Y–O bond cleavage by F⁻ in the yttrium silicate cluster model Y(OH)₂(H₂O)-OSi(OH)₃ in aqueous solution, plus 3 explicit H2O, etchant conc. 1 M, route beginning with attachment of the incoming group to the metal / PBE0-D3(BJ)/SMD//B3LYP-D4 (remark: this method missed its lab check; rough, as its top isn't a saddle; the metal has fewer neighbors than in many solids, so may react far more easily than its film; the metal may hold too few waters; ωB97M-V's barriers on metals are below measured ones; forms with a further bridge, which can be much lower, were left out) / Δ‡G at 25 °C (greatest increase from the reactants or any preceding local minimum): 29.7 kJ/mol / decadic logarithm of the Eyring–Polanyi rate per bond in s⁻¹ at 25 °C with etchant at 1 mol dm⁻³: 7.6
amorphous InGaZnO4 of low density (5.24 g/cm³), O atom (bonded to 2 In and 1 Zn; 3.89 Å from the defect) at an O vacancy (charge +2; the missing O was bonded to 1 In, 1 Ga and 1 Zn; nearest metals In at 2.6 Å, Zn at 2.9 Å and Zn at 3.4 Å) / LAK on r²SCAN geometries (remark: such values missed their lab check; a learned potential made the glass; includes a lasting rearrangement of the glass) / ¹⁷O quadrupolar coupling constant C_Q: 4.01 MHz
amorphous AlN, reaction Al-N + HCl → Al-Cl + H-N of one molecule with one Al-N bond, at one 1.92 Å bond picked as typical, with the attacked Al bonded to 4 N, and the leaving N to 4 Al at angles of 102°, 106° and 124° to the bond, in the product / r²SCAN+rVV10 (remark: a learned potential made the glass; other bonds change too; the molecule falls apart with no barrier) / separation between the Al under attack and the departing N: 2.78 Å / Al–Cl distance (attacked atom to the molecule's Cl): 2.22 Å / interatomic distance between the reacting molecule's Cl and the migrating H: 2.61 Å / separation between the departing nitrogen and the hydrogen being transferred: 1.01 Å
reaction Cu(P(CH3)3)Cp(g) + 3 AlH3(N(CH3)3)(g) → CuAl2(s) + AlCp(g) + 3 N(CH3)3(g) + P(CH3)3(g) + 9/2 H2(g) / ωB97M-V with measured sublimation enthalpies and rev-vdW-DF2's formation energy of the solid (remark: this method missed its lab check) / ΔH_rxn(298 K): 0.35 eV
(101) face of alpha-cristobalite SiO₂ carrying 4.9 hydroxyls per square nanometre as single silanols, Hf atom (in C10H11HfO; bonded to O and 10 C, and to O of the surface) of the adsorbed product of the step O-Hf(C5H5)2Cl* + H2O → O-Hf(C5H5)2(OH)* + HCl (earlier: HfCp2Cl2 binds at O-H and loses Cl as HCl), adsorbate coverage of 0.61 per nm² / r²SCAN ΔSCF on r²SCAN+rVV10 geometries (remark: its lab check passed, but had no case like this; its calibration, in a metal, may not carry over; the product may have lower forms; less sure for a transition metal in a compound) / Hf 4f7/2 core ionization energy (relative to the vacuum level of the surface with no adsorbate, calibrated using one experimental peak): 21.97 eV
the reaction SiBr2Cl2* → SiBrCl2* + Br* on Si-terminated Mo5Si3(110) / r²SCAN+rVV10//rev-vdW-DF2 (remark: the same calculation in rev-vdW-DF2 missed its lab check; DFT didn't follow the whole path) / reaction barrier measured from the adsorbed reactant: 0.49 eV / apparent activation energy relative to the gas-phase reactant: -0.01 eV
a Si dangling bond (backed by two N and one O) near the interface of Si2N2O on Si(001), 3.4 Å into the amorphous Si2N2O from interface 2, total charge 0, reaction: Si-F + H2O → Si-OH + HF / HSE06 + transition-state theory with a kT/h prefactor (remark: one path at one site in one model; not checked against measurements) / log₁₀ of the forward reaction rate (s⁻¹) including zero-point energy at 125 °C: -5.2 / log₁₀ of the forward reaction rate (s⁻¹) including zero-point energy at 400 °C: 2.4
a-In-Ga-O (cation ratio In:Ga = 2:1), Ga atom (bonded to 4 O; 2.60 Å from the defect) at an O vacancy holding one H (charge +1; as H on metal; the missing O was bonded to 2 In and 1 Ga; nearest metals In at 1.9 Å, In at 2.1 Å, Ga at 2.6 Å, Ga at 3.1 Å and Ga at 3.3 Å) / HSE06 on r²SCAN geometries (remark: such values missed their lab check; a learned potential made the glass) / nuclear quadrupole coupling constant C_Q of ⁷¹Ga: -20.1 MHz
A15 Nb₃In, r2SCAN lattice parameters and atomic positions / LAK + Boltzmann transport with a constant relaxation time (remark: the same calculation in r2SCAN missed its lab check on Hall coefficients for a constant mean free path; the lattice has imaginary phonons at 295 K in one or more functionals; the mean Hall coefficient's sign depends on the scattering that is assumed) / ordinary low-field Hall coefficient RH at 295 K (negative for electrons): 0.992 ×10⁻¹⁰ m³/C
gaseous In(CF3), name: (trifluoromethyl)indium / ωB97M-V without VV10//ωB97X-D3(BJ) / permanent electric dipole moment: 3.73 D
amorphous In-Ga-Zn oxide (In:Ga:Zn = 5:1:3), Zn atom (bonded to 4 O; 3.87 Å from the defect) at an O vacancy holding two H (charge +2; as one H on metal and a hydroxyl; the missing O was bonded to 2 In and 1 Zn; nearest metals In at 2.0 Å, In at 2.1 Å, Zn at 2.3 Å, In at 3.2 Å and Zn at 3.3 Å) / r2SCAN (remark: not checked against measurements; a learned potential made the glass; without the cell's charged background, about 0.2 eV higher per unit of positive charge; with the core hole its sign may differ) / initial-state Zn 1s core-level binding energy shift relative to the Zn average in the defect-free film: 0.26 eV / initial-state chemical shift of the Zn 1s XPS binding energy from the same atom's defect-free value: 0.02 eV
rutile TiO2 with 1 Mg for Ti and 2 Ta for Ti in 16 formula units, lowest arrangement found, stress-free, space group Cm / HSE06 on r²SCAN+rVV10 geometries (remark: not checked against measurements; the rutile cell can't hold a distortion that may lower it) / theoretical VBM–CBM gap: 3.40 eV